Calculated properties

Within DFT-PBEsol, Ta_5/TiN(111)-Ti (clean surface, Ti-terminated) (lowest heaped or upright form) (remark: includes a change of the slab's own moment; the slab's magnetism may be an artefact) is found to have a shortest Ta-Ta internuclear distance in the cluster of 2.48 angstrom, a shortest interatomic distance to Ti in the surface of 2.66 angstrom, a net atomic charge summed over the cluster, Bader method of -1.67 e, a Hirshfeld-partitioned net spin moment on the supported cluster of 0.0 μ_B and a cluster adhesion energy referenced to the unrelaxed gas-phase cluster in its supported shape (positive means bound) of 14.46 eV.

a 2-atom Ta cluster on Si(111), with one H on each top Si atom (lowest form found, including any reaction with the surface) was studied in r2SCAN+rVV10 (remark: it reacts with the surface, and a lower structure may well be missing), where its shortest Ta-Ta internuclear distance in the cluster equals 2.68 angstrom, its shortest interatomic distance to H in the surface equals 1.79 angstrom, its Hirshfeld-partitioned net spin moment on the supported cluster equals 0.0 μ_B and its cluster adhesion energy referenced to the unrelaxed gas-phase cluster in its supported shape (positive means bound) equals 8.31 eV.